Computed values

FeNiHf₂O₆ (No. 146) | LDA+U | maximum local spin moment: 3.531 Bohr magnetons
GdSc₄In₃O₁₂ (No. 156) | B3LYP | maximum local spin moment: 6.786 Bohr magnetons
PbMnCl₂I₂ (No. 10), two-dimensional crystal, 2L | HSE06 hybrid DFT | maximum local spin moment: 4.563 Bohr magnetons
Bi₂FeAlO₆ (No. 146) | WC | maximum local spin moment: 3.708 Bohr magnetons
M'-YTaO₄ (No. 13), neutral H interstitial, supercell size: 24 atoms | DFT (PBE) (remark: doubtful) | maximum local spin moment: 0.423 Bohr magnetons
CuInO2 (P63/mmc), N substituting for O, 6.25% N | DFT-LDA | maximum local spin moment: 0.172 Bohr magnetons
greenockite (CdS), Sb replacing S, site fraction 1/18 | DFT (PBEsol) | maximum local spin moment: 0.207 Bohr magnetons
VCoCr₂Cl₁₂, two-dimensional crystal | DFT (PBEsol) | maximum local spin moment: 2.826 Bohr magnetons
CaZnCr4S8 (F-43m) | DFT (PBEsol) | maximum local spin moment: 2.730 Bohr magnetons
GdAl2GaO6 (Cm) | DFT (PBEsol) | maximum local spin moment: 6.768 Bohr magnetons
La₃VO₆ (No. 189) | WC | maximum local spin moment: 1.686 Bohr magnetons
(100)-oriented rutile VO₂ surface (No. 136), 9.1 Å thick layer | r²SCAN+rVV10 (remark: doubtful: differences from other cells or methods may come from unequal k-meshes, smearings or other settings) | maximum local spin moment: 1.110 Bohr magnetons
CrPS₄ (No. 12), two-dimensional crystal, 1L nanosheet | rev-vdW-DF2 | maximum local spin moment: 2.777 Bohr magnetons
MnAl₂O₄ spinel | DFT (PBE) | maximum local spin moment: 4.751 Bohr magnetons [measured: ordered moment 3.7 μB (spinel, for Mn, neutron diffraction)]
FeGaCl₆ (No. 146), two-dimensional crystal, 1L nanosheet | rev-vdW-DF2 (remark: doubtful: the cells may be in different spin or electronic states, so their differences needn't come from the stated change) | maximum local spin moment: 3.818 Bohr magnetons
(112̄0)-oriented CuCrS₂ surface (No. 160), 3.5 Å thick layer | DFT (PBE) | maximum local spin moment: 2.756 Bohr magnetons